Simulation summary

unsupported (112) nanosheet comprising 8 cationic layers of t-Hf0.5Zr0.5O2 (P42/nmc), Miller indices referred to a 3.6 × 3.6 × 5.2 Å cell, alternating Hf and Zr planes, 1 O each replaced by 2 F per surface per 37 Å² cell by LDA on r2SCAN+rVV10 geometries (remark: not checked against measurements; it may have no barrier to the lower form; only metastable) -> surface energy (mean of both faces, relative to the crystal and free HF and H2O at 0 K) 0.48 J/m2, energy relative to the bulk monoclinic (P21/c) phase and free HF and H2O at 0 K 223.5 meV per cation, magnitude of the difference between its faces' vacuum levels 0.21 eV